Formula  Space group  Theory  Remark  Energy of mixing ΔE_mix (reference states: CdSbS₂Br and CdInS₂Br, both in space group C2/m) [meV per atom]
Cd₂InSbS₄Br₂  Cm, No. 8  r2SCAN  doubtful: it includes the strain energy of another functional's geometry  41.38